First-principles data

Q: What does HSE06 ΔSCF on r2SCAN+rVV10 geometries give for a surface O atom (bonded to 2 Hf, and to C of the adsorbate; level with the adsorbate-free surface's top heavy atom) beside intact adsorbed acetic acid on bare monoclinic HfO2(001) (coverage 0.95 per nm²) (remark: its lab check passed, but had no case like this; the surface is metastable, as it has a lower form; at best metastable, as a reacted form is lower; a bond of the surface opens)?
A: The O 1s XPS binding energy referred to the vacuum level of the surface before adsorption and calibrated to a single measured peak is 537.34 eV and the O 1s CLS relative to the substrate component is 1.30 eV.

Q: What does PBEsol ΔSCF on r2SCAN+rVV10 geometries give for a surface O atom (bonded to H and 2 Al, and to Hf of the adsorbate; donating 2 H bonds to O; 0.1 Å above the adsorbate-free surface's top heavy atom) beside the adsorbed product of the step O-H* + HfBr4 → O-HfBr3* + HBr on hydroxylated α-Al2O3(0001) slab carrying 15.3 bridging OH groups per square nanometer of surface (at a coverage of 0.73/nm²) (remark: its lab check passed, but had no case like this; the product may have lower forms)?
A: The O 1s XPS binding energy referred to the vacuum level of the surface before adsorption and calibrated to a single measured peak is 535.96 eV and the O 1s CLS relative to the substrate component is 1.62 eV.